Calculations on an H atom (neighbours Ga at 1.67 Å (which has 3 O), Ga at 1.85 Å (3 O); nearest O at 2.69 and 2.70 Å) at an O vacancy holding one H (charge +1; as H on metal; the missing O was bonded to 2 Ga and 1 Zn; nearest metals Ga at 1.8 Å, Ga at 1.9 Å, Zn at 2.2 Å, Ga at 2.9 Å and Zn at 3.4 Å) in amorphous In-Ga-Zn oxide (In:Ga:Zn = 1:3:2) with LAK on r2SCAN geometries (remark: such values missed their lab check, which had only other elements; a learned potential made the glass) yield a nuclear quadrupole coupling constant C_Q of ²H of 0.076 MHz and a quadrupolar asymmetry of 0.16.

Calculations on an O atom (bonded to 2 In and 1 Ga; 2.73 Å from the defect) at interstitial H (charge -1; as a hydroxyl; nearest metals Ga at 2.4 Å, In at 2.7 Å, In at 2.8 Å, Ga at 3.0 Å and Ga at 3.1 Å) in amorphous In-Ga-O with In:Ga = 1:1 with HSE06 on r2SCAN geometries (remark: such values missed their lab check; a learned potential made the glass; it may ionize in a larger cell; metals trap two of the electrons, and in HSE06 such forms are almost never as stable as charge +1) yield a ¹⁷O quadrupolar coupling constant C_Q of 5.84 MHz.